Compound	Case	Theory	Remark	Thermochemical threshold at 0 K [eV]
gas-phase dissociative electron attachment e⁻ + AlF3(NCMe) → AlF2(NCMe)⁻ (as loosely held pieces) + F	NCMe: acetonitrile	B2GP-PLYP-D3(BJ)//ωB97X-D3(BJ)	not checked against measurements	5.51
the gas-phase dissociative ionization e⁻ + TaClBr2 → TaClBr⁺ + Br + 2 e⁻	-	CCSD(T)//ωB97X-D3(BJ)	not checked against measurements; a ground state's spin is unsure	11.73
gas-phase ion-pair formation e⁻ + TeCl(OMe) → Te(OMe)⁺ + Cl⁻ + e⁻	-	B2GP-PLYP-D3(BJ)//ωB97X-D3(BJ)	not checked against measurements	7.40
gas-phase electron-impact dissociative ionization SnFI3 + e⁻ → I⁺ + SnFI2 + 2e⁻	-	r2SCAN-D4//ωB97X-D3(BJ)	not checked against measurements	12.62
gas-phase dissociative electron attachment e⁻ + GaCl2(OSiMe3) → GaCl2⁻ + OSiMe3	-	B2GP-PLYP-D3(BJ)//ωB97X-D3(BJ)	not checked against measurements	1.55
dissociative ionization of gaseous CF3CF=CH2 to CH2CFCF2⁺ + F + 2e⁻ by electron impact	parent molecule: 2,3,3,3-tetrafluoropropene	ωB97M-V//ωB97X-D3(BJ)	-	13.01
the gas-phase dissociative electron attachment e⁻ + Al(NH2)3 → Al(NH2)2 + NH2⁻	-	r2SCAN-D4//ωB97X-D3(BJ)	not checked against measurements	3.79
gas-phase dissociative ionization e⁻ + InMe2(SMe) → InMe2⁺ + SMe + 2 e⁻	-	PBE0-D3(BJ)//ωB97X-D3(BJ)	not checked against measurements	8.87
the gas-phase dissociative ionization e⁻ + SnCl3(OPh) → SnCl3⁺ + OPh + 2 e⁻	-	B2GP-PLYP-D3(BJ)//ωB97X-D3(BJ)	not checked against measurements; spin-contaminated	11.24
the gas-phase dissociative electron attachment e⁻ + GeHCl → GeH⁻ + Cl	-	r2SCAN-D4//ωB97X-D3(BJ)	not checked against measurements	2.72
the gas-phase dissociative ionization e⁻ + CF3CH2CF3 → CF3CHCF3 + H⁺ + 2 e⁻	parent molecule: 1,1,1,3,3,3-hexafluoropropane	B2GP-PLYP-D3(BJ)//ωB97X-D3(BJ)	this method's mean absolute error is over its lab check's limit	17.98
the gas-phase dissociative ionization e⁻ + Au(PH3) → Au⁺ + PH3 + 2 e⁻	-	PBE0-D3(BJ)//ωB97X-D3(BJ)	not checked against measurements	10.20
dissociative attachment process e + SiH2Cl2 → H⁻ + SiHCl2 in the gas phase	-	B2GP-PLYP-D3(BJ)//ωB97X-D3(BJ)	not checked against measurements	3.29
the gas-phase dissociative electron attachment e⁻ + Si(nBu)Cl2 → SiCl2 + nBu⁻	-	CCSD(T)//ωB97X-D3(BJ)	not checked against measurements	1.90
the gas-phase dissociative ionization e⁻ + WO2F2 → WOF2⁺ + O + 2 e⁻	-	CCSD(T)//ωB97X-D3(BJ)	not checked against measurements	16.30
gas-phase dissociative ionization e⁻ + AcOtBu → (CH3)3COCO⁺ (as loosely held pieces) + CH3 + 2 e⁻	parent molecule: tert-butyl acetate	B2GP-PLYP-D3(BJ)//ωB97X-D3(BJ)	this method's mean absolute error is over its lab check's limit	9.43